First-principles data

Im-3m Nb(111) on R-3c Al2O3(0001) / r²SCAN+rVV10 (remark: this method failed a lab check: work of separation) / separation work 3.25 J/m2
tetragonal Nd<sub>2</sub>O<sub>2</sub>Te(101)/cubic GaAs(111)A interface, lattice match 3 / r²SCAN+rVV10 / separation work 0.966 J/m2 / shortest interatomic distance across the interface 2.00 Å / interfacial dipole -2.17 eV
orthorhombic GeS(001)/cubic Si(100) interface / r²SCAN+rVV10 / separation work 0.980 J/m2 / shortest interatomic distance across the interface 2.14 Å / interfacial dipole -0.0785 eV
ScOBr bilayer / r²SCAN+rVV10 / interfacial work of separation 0.216 J/m2 / in-plane interlayer spring constant per unit area (k<sub>∥</sub>) 14.8 GPa/nm / vertical gap between the layers' outermost atomic centres 2.87 Å
α-Ti<sub>3</sub>SiC<sub>2</sub>(0001)/cubic Cu<sub>3</sub>VS<sub>4</sub>(110) interface / r²SCAN+rVV10 (remark: this method failed a lab check: work of separation) / separation work 3.10 J/m2
cubic Ge(100)/tetragonal BaMoO<sub>4</sub>(001) interface / r²SCAN+rVV10 / separation work 0.675 J/m2 / shortest interatomic distance across the interface 1.98 Å / interfacial dipole 1.52 eV
P4/mmm FePd(100) on P4/mmm FePt(100), fit 4 / r²SCAN+rVV10 / separation work 5.27 J/m2 / shortest interatomic distance across the interface 2.65 Å / Φ(FePd) − Φ(FePt) -0.827 eV
orthorhombic Pd<sub>7</sub>Se<sub>4</sub>(010)/hexagonal Ti<sub>5</sub>Si<sub>3</sub>(10-10) interface / r²SCAN+rVV10 / separation work 4.18 J/m2 / shortest interatomic distance across the interface 2.29 Å / Φ(Pd<sub>7</sub>Se<sub>4</sub>) − Φ(Ti<sub>5</sub>Si<sub>3</sub>) 1.51 eV
tetragonal Rb<sub>2</sub>CaH<sub>4</sub>(001)/orthorhombic antiperovskite Sr<sub>3</sub>SiO(010) interface / r²SCAN+rVV10 / separation work 0.500 J/m2 / shortest interatomic distance across the interface 2.49 Å / interfacial dipole -1.01 eV
I41/a CaWO4(001) on I-42m Zr3GeO8(001) / r²SCAN+rVV10 / separation work 2.28 J/m2 / shortest interatomic distance across the interface 2.20 Å / interfacial dipole -0.153 eV
tetragonal AlInP<sub>2</sub>(100) [zincblende (110)]/cubic Si(110) interface, lattice match 3 / r²SCAN+rVV10 / separation work 2.75 J/m2 / shortest interatomic distance across the interface 2.27 Å / interfacial dipole -0.284 eV
cubic YPd<sub>3</sub>(100)/L12 VRh<sub>3</sub>(100) interface / r²SCAN+rVV10 / separation work 4.16 J/m2 / shortest interatomic distance across the interface 2.53 Å / Φ(YPd<sub>3</sub>) − Φ(VRh<sub>3</sub>) -0.197 eV